Calculated properties

PBEsol run on SmTlSe2 (R-3m, No. 166) finished: cell volume per atom = 28.8 Å³/atom
HSE06 run on MnCoPt2Ni2 (P2/m, No. 10), (001) slab, slab thickness = 19.0 Å finished: average DOS within approximately ±0.2 eV of the Fermi level = 0.230 states/eV per atom, near-EF spin polarization = -15.94 %, largest atomic spin magnetic moment = 4.026 μB
HSE06 run on ordered CdS0.25Se0.5Te0.25 (I-42m, No. 121), (100) slab, slab thickness = 9.2 Å (remark: doubtful: the cell's symmetry or starting geometry may have kept it from a lower structure) finished: surface energy per unit area = 0.69 J m⁻²
r2SCAN+D3(BJ) run on ordered As2Te1.5S1.5 (Cm, No. 8) finished: directionally averaged hole effective mass (harmonic mean) = 0.682 m0, energy of mixing ΔE_mix (reference states: As2Te3 and As2S3, both in space group C2/m) = 20.47 meV atom⁻¹
r2SCAN run on In2GaAs3 (R3, No. 146), Si replacing Ga (site 1 of 2), substituted fraction x = 1/4 (remark: doubtful) finished: substitution energy E_sub = 1.49 eV
HISS run on Mg3Ir2RhIn3 (P-62m, No. 189), (10-10) slab, slab thickness = 19.9 Å (remark: doubtful: it includes the strain energy of another functional's geometry) finished: surface energy per unit area = 1.43 J m⁻²
B3PW91 run on Sr4SnPbS6 (C2, No. 5) finished: optical absorption threshold at 10 per micron = 3.391 eV, reflectance R at λ = 589 nm = 20.03 %, refractive index at 589 nm = 2.620, imaginary refractive index (589 nm) = 0.000, refractive index at 193 nm = 1.704, imaginary refractive index (193 nm) = 1.731
PBEsol run on NpAsS (P4/nmm), neutral As interstitial, 24-atom cell finished: maximum atomic displacement in the host lattice = 1.860 Å